Task: estimate the HSE06 result for monoclinic ZnSn3(P2O7)2 (P21/c, No. 14).
Answer: calculated direct gap Eg^dir 3.05 eV, calculated band gap with SOC 2.88 eV and calculated smallest direct gap including spin–orbit coupling (SOC) 3.01 eV